Calculated properties

crystal, space group, functional, remark, highest phonon wavenumber at q = 0 (without LO–TO splitting) [1/cm]
ZnKNaS₂, P3m1, PBEsol, without LO-TO splitting, 330